Relaxed structures from a DFT study of Se on Ge's site at the 30° Shockley partial in Ge (Fd-3m)

They can include metastable forms and reference structures, such as a clean host or a free molecule. Learned potentials proposed many of the starting structures, and made any amorphous part.

The defect in the dipole's cell (Ge575Se, charge +1, net moment 1 μB), relaxed in r2SCAN:
576
Lattice="21.4749 -19.7064 0.976 20.3655 19.7064 -0.8394 0 0 16.0607" pbc="T T T"
Ge 12.514 9.424 -0.335
Ge 28.772 10.253 -0.275
Ge 17.223 6.147 -0.16
Ge 26.491 6.965 -0.181
Ge 26.471 9.415 -0.193
Ge 14.854 10.236 -0.215
Ge 14.882 12.707 -0.195
Ge 17.277 3.689 -0.089
Ge 24.243 3.689 -0.071
Ge 24.186 6.143 -0.129
Ge 19.544 6.961 -0.13
Ge 19.525 9.419 -0.148
Ge 21.844 10.237 -0.142
Ge 21.853 12.695 -0.115
Ge 17.222 13.516 -0.126
Ge 24.168 13.516 -0.141
Ge 24.206 15.973 -0.076
Ge 21.941 2.862 -0.045
Ge 17.283 15.977 -0.05
Ge 19.623 16.809 -0.025
Ge 19.748 -0.415 0.095
Ge 15.197 0.406 0.077
Ge 22.049 0.407 0.077
Ge 19.889 -2.869 0.196
Ge 12.934 -0.428 0.156
Ge 12.97 -2.899 0.288
Ge 26.893 -2.859 0.272
Ge 29.331 -6.945 0.426
Ge 10.747 -6.3 0.461
Ge 31.668 -6.095 0.53
Ge 10.741 -3.894 0.46
Ge 31.666 -3.596 0.456
Ge 8.411 -7.021 0.588
Ge 6.142 -2.892 0.703
Ge 34.044 -2.864 0.846
Ge 6.203 -0.407 0.877
Ge 3.947 0.431 0.974
Ge 41.292 -0.425 1.11
Ge 34.421 -0.412 1.195
Ge 39.005 0.421 1.167
Ge 4.234 2.889 1.201
Ge 6.603 3.689 1.282
Ge 6.648 6.156 1.369
Ge 34.595 3.752 1.47
Ge 34.579 6.204 1.529
Ge 8.997 6.941 1.581
Ge 11.346 10.27 1.644
Ge 32.252 3.084 1.682
Ge 13.712 6.138 1.749
Ge 29.958 7.005 1.681
Ge 29.946 9.448 1.701
Ge 9.599 -0.652 1.794
Ge 11.435 2.812 1.755
Ge 13.754 3.672 1.835
Ge 27.664 6.159 1.816
Ge 16.04 6.96 1.83
Ge 16.029 9.425 1.807
Ge 25.312 10.23 1.823
Ge 25.314 12.68 1.846
Ge 18.457 2.864 1.942
Ge 25.416 2.867 1.938
Ge 20.769 3.683 1.949
Ge 27.708 3.704 1.875
Ge 20.711 6.139 1.887
Ge 23.023 6.958 1.878
Ge 23.001 9.412 1.861
Ge 18.358 10.238 1.856
Ge 18.376 12.699 1.885
Ge 20.702 13.519 1.902
Ge 30.065 -0.384 2.045
Ge 25.565 0.413 2.042
Ge 20.754 15.977 1.975
Ge 23.077 16.808 1.956
Ge 16.286 -0.418 2.137
Ge 23.26 -0.417 2.075
Ge 11.748 0.385 2.135
Ge 18.586 0.41 2.097
Ge 18.767 -16.812 2.186
Ge 21.091 -15.981 2.168
Ge 21.141 -13.521 2.245
Ge 21.067 -3.689 2.213
Ge 16.421 -2.874 2.228
Ge 23.381 -2.871 2.22
Se 32.328 0.645 2.218
Ge 16.527 -12.692 2.3
Ge 23.468 -12.702 2.263
Ge 16.523 -10.238 2.33
Ge 23.485 -10.239 2.296
Ge 18.836 -9.42 2.291
Ge 25.816 -9.423 2.346
Ge 18.812 -6.964 2.28
Ge 25.806 -6.955 2.326
Ge 14.173 -6.163 2.347
Ge 21.126 -6.145 2.27
Ge 14.129 -3.709 2.293
Ge 28.096 -3.655 2.326
Ge 28.141 -6.131 2.408
Ge 9.582 -3.008 2.434
Ge 30.445 -2.818 2.415
Ge 30.492 -10.278 2.513
Ge 11.896 -9.458 2.456
Ge 11.882 -7.019 2.48
Ge 32.841 -6.948 2.578
Ge 7.255 -6.215 2.613
Ge 7.277 -3.776 2.655
Ge 35.189 -6.163 2.776
Ge 7.578 0.377 2.801
Ge 35.237 -3.692 2.863
Ge 37.606 -2.894 2.941
Ge 2.833 -0.425 2.974
Ge 0.55 0.42 3.032
Ge 37.857 -0.431 3.159
Ge 35.586 0.425 3.253
Ge 7.801 2.825 3.271
Ge 35.693 2.9 3.453
Ge 10.176 6.082 3.626
Ge 33.432 7.008 3.563
Ge 10.173 3.585 3.687
Ge 31.099 3.838 3.732
Ge 31.104 6.264 3.69
Ge 12.511 6.939 3.728
Ge 12.515 9.424 3.681
Ge 28.787 10.24 3.735
Ge 26.501 6.971 3.831
Ge 26.477 9.422 3.819
Ge 14.851 10.244 3.8
Ge 14.873 12.717 3.826
Ge 14.949 2.855 3.887
Ge 28.857 2.894 3.893
Ge 17.271 3.681 3.927
Ge 24.25 3.687 3.942
Ge 17.217 6.141 3.856
Ge 24.196 6.142 3.883
Ge 19.54 6.958 3.885
Ge 19.525 9.417 3.866
Ge 21.845 10.237 3.871
Ge 21.86 12.695 3.897
Ge 17.214 13.519 3.894
Ge 24.179 13.516 3.87
Ge 24.227 15.975 3.933
Ge 21.948 2.863 3.966
Ge 17.268 15.98 3.975
Ge 19.605 16.809 3.996
Ge 19.793 -0.413 4.093
Ge 26.672 -0.41 4.098
Ge 15.075 0.403 4.124
Ge 22.091 0.409 4.073
Ge 28.959 0.437 4.084
Ge 22.222 -16.815 4.168
Ge 17.638 -15.976 4.221
Ge 24.562 -15.984 4.193
Ge 17.593 -3.694 4.235
Ge 19.896 -2.868 4.209
Ge 12.767 -0.454 4.233
Ge 17.669 -13.519 4.292
Ge 24.62 -13.523 4.274
Ge 19.987 -12.699 4.263
Ge 26.96 -12.713 4.341
Ge 19.993 -10.24 4.296
Ge 15.368 -9.423 4.349
Ge 22.314 -9.424 4.3
Ge 15.345 -6.972 4.341
Ge 22.293 -6.965 4.287
Ge 24.617 -6.151 4.318
Ge 17.651 -6.149 4.289
Ge 24.561 -3.693 4.251
Ge 12.972 -2.901 4.309
Ge 26.879 -2.861 4.298
Ge 13.068 -10.264 4.429
Ge 26.985 -10.243 4.368
Ge 29.331 -6.947 4.446
Ge 29.325 -9.431 4.491
Ge 10.7 -6.171 4.484
Ge 31.669 -6.097 4.547
Ge 10.684 -3.708 4.491
Ge 31.685 -3.6 4.504
Ge 8.407 -7.018 4.601
Ge 6.186 -2.924 4.707
Ge 6.401 -0.457 4.822
Ge 34.069 -2.865 4.875
Ge 4.1 0.41 4.937
Ge 34.397 -0.427 5.231
Ge 41.219 -0.425 5.156
Ge 38.93 0.419 5.229
Ge 4.256 2.879 5.204
Ge 32.233 0.634 5.292
Ge 6.617 3.681 5.276
Ge 6.657 6.151 5.373
Ge 34.586 3.788 5.489
Ge 34.59 6.224 5.551
Ge 9.002 6.94 5.591
Ge 32.291 3.014 5.679
Ge 29.953 7.012 5.736
Ge 29.945 9.451 5.732
Ge 11.345 10.27 5.659
Ge 11.404 2.794 5.784
Ge 13.701 6.125 5.768
Ge 27.657 6.165 5.837
Ge 16.033 6.952 5.845
Ge 16.027 9.418 5.818
Ge 25.311 10.227 5.837
Ge 13.737 3.654 5.854
Ge 27.692 3.713 5.895
Ge 20.714 6.139 5.899
Ge 23.026 6.957 5.888
Ge 23.001 9.411 5.874
Ge 18.358 10.233 5.869
Ge 18.381 12.694 5.895
Ge 25.309 12.676 5.866
Ge 20.707 13.517 5.912
Ge 18.462 2.864 5.954
Ge 25.404 2.869 5.963
Ge 20.772 3.683 5.961
Ge 20.763 15.976 5.98
Ge 23.087 16.81 5.96
Ge 16.324 -0.42 6.102
Ge 23.225 -0.418 6.113
Ge 30.201 -0.399 6.094
Ge 18.614 0.41 6.078
Ge 25.515 0.414 6.094
Ge 18.753 -16.816 6.213
Ge 21.08 -15.983 6.19
Ge 21.064 -3.69 6.23
Ge 16.426 -2.876 6.233
Ge 23.376 -2.872 6.238
Ge 21.132 -13.524 6.264
Ge 16.532 -12.678 6.316
Ge 23.459 -12.702 6.281
Ge 16.527 -10.229 6.347
Ge 23.478 -10.242 6.312
Ge 18.839 -9.415 6.309
Ge 18.811 -6.961 6.3
Ge 25.798 -6.966 6.343
Ge 21.124 -6.145 6.288
Ge 14.135 -3.712 6.313
Ge 28.087 -3.678 6.344
Ge 11.577 0.358 6.257
Ge 11.897 -9.463 6.442
Ge 25.809 -9.43 6.363
Ge 11.887 -7.026 6.441
Ge 14.179 -6.166 6.354
Ge 28.128 -6.145 6.424
Ge 30.419 -2.836 6.437
Ge 30.493 -10.28 6.527
Ge 32.838 -6.949 6.598
Ge 7.248 -6.221 6.633
Ge 9.55 -2.998 6.582
Ge 7.256 -3.785 6.703
Ge 35.183 -6.159 6.805
Ge 35.229 -3.688 6.901
Ge 2.896 -0.422 6.926
Ge 7.396 0.415 6.923
Ge 37.589 -2.886 6.968
Ge 0.608 0.419 6.995
Ge 37.746 -0.418 7.226
Ge 9.532 -0.646 7.256
Ge 35.441 0.45 7.325
Ge 7.766 2.848 7.304
Ge 35.662 2.915 7.472
Ge 10.167 6.086 7.645
Ge 33.427 7.022 7.583
Ge 10.155 3.592 7.708
Ge 31.129 3.748 7.732
Ge 31.124 6.199 7.718
Ge 12.506 6.939 7.744
Ge 12.515 9.422 7.695
Ge 28.772 10.252 7.748
Ge 26.49 6.969 7.849
Ge 26.471 9.417 7.835
Ge 14.854 10.235 7.814
Ge 14.884 12.704 7.835
Ge 14.964 2.855 7.898
Ge 28.854 2.901 7.9
Ge 17.279 3.688 7.939
Ge 17.224 6.146 7.869
Ge 24.186 6.143 7.9
Ge 19.545 6.96 7.899
Ge 19.526 9.418 7.881
Ge 21.846 10.236 7.886
Ge 21.855 12.694 7.913
Ge 17.223 13.516 7.902
Ge 24.169 13.515 7.887
Ge 28.984 0.45 8.047
Ge 21.938 2.862 7.984
Ge 24.238 3.69 7.961
Ge 17.286 15.977 7.978
Ge 24.207 15.972 7.951
Ge 19.625 16.808 8.004
Ge 19.747 -0.415 8.121
Ge 26.704 -0.415 8.104
Ge 15.201 0.406 8.106
Ge 22.045 0.407 8.101
Ge 22.236 -16.816 8.174
Ge 17.619 -15.979 8.243
Ge 24.574 -15.988 8.196
Ge 19.889 -2.869 8.225
Ge 12.936 -0.428 8.185
Ge 17.662 -13.52 8.31
Ge 24.625 -13.527 8.281
Ge 19.981 -12.701 8.281
Ge 19.993 -10.242 8.312
Ge 22.313 -9.425 8.317
Ge 22.294 -6.966 8.303
Ge 24.616 -6.152 8.333
Ge 17.641 -6.146 8.306
Ge 17.586 -3.69 8.252
Ge 24.558 -3.693 8.267
Ge 12.971 -2.899 8.317
Ge 26.877 -2.867 8.312
Ge 26.966 -12.723 8.351
Ge 26.985 -10.252 8.381
Ge 13.051 -10.238 8.449
Ge 15.362 -9.423 8.366
Ge 15.335 -6.973 8.36
Ge 29.323 -9.437 8.506
Ge 29.325 -6.953 8.462
Ge 10.748 -6.301 8.489
Ge 10.742 -3.894 8.489
Ge 31.668 -3.609 8.517
Ge 8.412 -7.022 8.612
Ge 31.662 -6.101 8.567
Ge 6.143 -2.893 8.73
Ge 34.037 -2.833 8.9
Ge 6.206 -0.408 8.902
Ge 3.95 0.43 8.997
Ge 41.3 -0.426 9.131
Ge 39.018 0.42 9.187
Ge 4.235 2.888 9.23
Ge 34.249 -0.38 9.341
Ge 6.604 3.688 9.311
Ge 6.648 6.155 9.399
Ge 34.562 3.776 9.519
Ge 34.585 6.214 9.566
Ge 8.997 6.939 9.612
Ge 29.944 7.035 9.719
Ge 29.939 9.469 9.734
Ge 11.347 10.265 9.674
Ge 9.6 -0.652 9.823
Ge 11.435 2.811 9.785
Ge 32.257 3.009 9.754
Ge 13.712 6.137 9.779
Ge 27.658 6.167 9.848
Ge 16.031 9.422 9.836
Ge 13.755 3.671 9.865
Ge 27.696 3.713 9.91
Ge 20.711 6.14 9.917
Ge 16.041 6.959 9.86
Ge 23.023 6.959 9.907
Ge 23.002 9.413 9.891
Ge 18.36 10.236 9.885
Ge 25.312 10.232 9.852
Ge 18.379 12.697 9.912
Ge 25.314 12.681 9.876
Ge 20.705 13.517 9.931
Ge 18.456 2.864 9.973
Ge 25.407 2.871 9.971
Ge 20.767 3.683 9.979
Ge 20.759 15.976 10.002
Ge 23.08 16.807 9.984
Ge 23.229 -0.417 10.112
Ge 30.08 -0.395 10.088
Ge 18.589 0.41 10.127
Ge 25.517 0.416 10.085
Ge 18.771 -16.814 10.217
Ge 21.092 -15.982 10.198
Ge 21.064 -3.69 10.245
Ge 16.289 -0.417 10.168
Ge 11.749 0.384 10.165
Ge 21.14 -13.524 10.275
Ge 16.526 -12.681 10.333
Ge 23.466 -12.706 10.293
Ge 23.48 -10.245 10.327
Ge 18.837 -9.416 10.322
Ge 18.811 -6.962 10.311
Ge 21.124 -6.146 10.301
Ge 14.13 -3.707 10.323
Ge 16.423 -2.873 10.258
Ge 23.374 -2.871 10.252
Ge 16.525 -10.232 10.362
Ge 25.809 -9.433 10.376
Ge 25.795 -6.969 10.357
Ge 14.174 -6.16 10.377
Ge 28.124 -6.149 10.44
Ge 28.078 -3.684 10.36
Ge 30.398 -2.825 10.441
Ge 32.233 0.648 10.37
Ge 30.493 -10.281 10.543
Ge 11.895 -9.452 10.487
Ge 11.882 -7.014 10.511
Ge 9.582 -3.009 10.463
Ge 32.845 -6.956 10.606
Ge 7.256 -6.216 10.641
Ge 7.277 -3.777 10.684
Ge 35.194 -6.168 10.805
Ge 7.576 0.376 10.83
Ge 35.245 -3.701 10.883
Ge 37.612 -2.896 10.967
Ge 2.844 -0.426 10.999
Ge 0.565 0.42 11.052
Ge 37.899 -0.437 11.181
Ge 35.643 0.407 11.249
Ge 7.801 2.824 11.301
Ge 35.705 2.89 11.462
Ge 33.428 7.021 11.592
Ge 10.172 3.584 11.718
Ge 31.094 3.894 11.723
Ge 10.176 6.081 11.656
Ge 31.092 6.3 11.725
Ge 12.516 9.422 11.712
Ge 12.511 6.937 11.759
Ge 14.854 10.238 11.83
Ge 28.783 10.25 11.77
Ge 14.95 2.856 11.918
Ge 28.867 2.897 11.906
Ge 17.218 6.141 11.887
Ge 24.193 6.146 11.915
Ge 19.54 6.958 11.916
Ge 26.496 6.978 11.862
Ge 19.525 9.417 11.897
Ge 26.475 9.427 11.851
Ge 21.845 10.237 11.902
Ge 14.879 12.71 11.851
Ge 21.861 12.696 11.928
Ge 17.219 13.515 11.922
Ge 24.179 13.516 11.902
Ge 21.944 2.865 11.999
Ge 17.272 3.681 11.959
Ge 24.244 3.691 11.973
Ge 17.277 15.976 11.997
Ge 24.227 15.975 11.964
Ge 19.614 16.808 12.023
Ge 19.787 -0.412 12.131
Ge 26.637 -0.413 12.128
Ge 22.082 0.411 12.115
Ge 28.901 0.427 12.061
Ge 22.227 -16.815 12.195
Ge 17.641 -15.974 12.247
Ge 24.565 -15.984 12.222
Ge 19.895 -2.867 12.241
Ge 15.076 0.404 12.155
Ge 17.674 -13.517 12.318
Ge 24.622 -13.523 12.304
Ge 19.99 -12.697 12.292
Ge 19.994 -10.239 12.326
Ge 22.314 -9.424 12.331
Ge 22.291 -6.966 12.318
Ge 24.613 -6.153 12.348
Ge 17.651 -6.146 12.32
Ge 17.593 -3.693 12.266
Ge 24.555 -3.695 12.282
Ge 12.972 -2.9 12.34
Ge 26.87 -2.862 12.324
Ge 12.768 -0.453 12.264
Ge 26.961 -12.713 12.372
Ge 26.986 -10.244 12.398
Ge 15.368 -9.416 12.379
Ge 15.346 -6.967 12.373
Ge 13.068 -10.255 12.461
Ge 29.326 -9.433 12.521
Ge 29.334 -6.949 12.472
Ge 10.7 -6.168 12.516
Ge 10.684 -3.706 12.522
Ge 31.688 -3.603 12.507
Ge 8.405 -7.012 12.635
Ge 31.673 -6.098 12.571
Ge 6.187 -2.925 12.738
Ge 34.082 -2.863 12.886
Ge 6.401 -0.458 12.854
Ge 32.32 0.637 12.941
Ge 4.099 0.409 12.969
Ge 34.462 -0.427 13.218
Ge 41.254 -0.427 13.18
Ge 38.979 0.419 13.235
Ge 4.257 2.879 13.235
Ge 6.618 3.68 13.307
Ge 6.658 6.151 13.404
Ge 34.592 3.791 13.488
Ge 32.304 2.989 13.612
Ge 34.595 6.225 13.569
Ge 9.003 6.94 13.622
Ge 11.347 10.27 13.689
Ge 11.404 2.794 13.815
Ge 13.701 6.125 13.8
Ge 29.947 7.027 13.767
Ge 29.942 9.463 13.77
Ge 13.737 3.654 13.886
Ge 27.693 3.715 13.902
Ge 20.713 6.14 13.931
Ge 27.655 6.167 13.864
Ge 16.033 6.952 13.877
Ge 23.024 6.959 13.921
Ge 16.028 9.418 13.85
Ge 23 9.412 13.907
Ge 18.358 10.233 13.9
Ge 25.31 10.228 13.871
Ge 18.381 12.694 13.926
Ge 25.308 12.677 13.899
Ge 20.708 13.517 13.944
Ge 30.284 -0.365 13.968
Ge 18.461 2.865 13.987
Ge 25.406 2.872 13.989
Ge 20.771 3.685 13.994
Ge 20.763 15.976 14.012
Ge 23.088 16.81 13.992
Ge 16.322 -0.419 14.136
Ge 18.611 0.411 14.114
Ge 25.518 0.418 14.13
Ge 18.767 -16.814 14.232
Ge 21.089 -15.98 14.218
Ge 23.227 -0.416 14.154
Ge 21.138 -13.521 14.293
Ge 16.536 -12.676 14.34
Ge 23.464 -12.698 14.311
Ge 23.482 -10.237 14.342
Ge 18.84 -9.413 14.339
Ge 18.812 -6.96 14.331
Ge 21.125 -6.144 14.319
Ge 14.135 -3.711 14.345
Ge 21.065 -3.688 14.262
Ge 16.426 -2.875 14.265
Ge 23.376 -2.87 14.269
Ge 11.575 0.358 14.288
Ge 16.529 -10.227 14.375
Ge 25.814 -9.424 14.393
Ge 25.805 -6.958 14.37
Ge 14.179 -6.165 14.385
Ge 28.139 -6.134 14.448
Ge 28.1 -3.662 14.364
Ge 30.433 -2.802 14.428
Ge 11.896 -9.459 14.473
Ge 11.886 -7.022 14.474
Ge 30.495 -10.279 14.557
Ge 32.841 -6.949 14.621
Ge 9.549 -2.997 14.614
Ge 7.247 -6.219 14.668
Ge 7.255 -3.783 14.736
Ge 35.189 -6.166 14.829
Ge 35.24 -3.696 14.906
Ge 37.602 -2.893 14.99
Ge 2.898 -0.422 14.964
Ge 0.611 0.419 15.033
Ge 7.393 0.414 14.956
Ge 37.812 -0.428 15.227
Ge 9.53 -0.645 15.289
Ge 35.534 0.458 15.253
Ge 7.765 2.848 15.335
Ge 35.682 2.918 15.463
Ge 33.434 7.018 15.602
Ge 10.154 3.592 15.74
Ge 31.136 3.717 15.672
Ge 10.167 6.086 15.676
Ge 31.138 6.182 15.728
Ge 12.505 6.94 15.775
Ge 14.964 2.855 15.93
Ge 28.855 2.909 15.908
Ge 29.082 0.467 15.979
Ge 26.772 -0.408 16.113
Ge 22.237 -16.815 16.205
Ge 24.575 -15.986 16.228
Ge 17.635 -15.974 16.263
Ge 17.668 -13.517 16.334
Ge 24.627 -13.525 16.312
Ge 19.987 -12.697 16.31
Ge 19.997 -10.239 16.341
Ge 22.318 -9.42 16.347
Ge 22.3 -6.961 16.333
Ge 17.64 -6.146 16.337
Ge 17.586 -3.691 16.283
Ge 24.568 -3.685 16.295
Ge 26.968 -12.72 16.382
Ge 26.989 -10.247 16.411
Ge 15.363 -9.425 16.395
Ge 15.334 -6.974 16.391
Ge 24.624 -6.145 16.362
Ge 13.052 -10.24 16.477
Ge 29.326 -9.431 16.535
